1. orthorhombic tin monoxide (SnO) [Pmn2_1]: r2SCAN meta-GGA (remark: doubtful: it includes the strain energy of another functional's geometry) structural energy difference relative to the Cmce form -67.40 meV atom⁻¹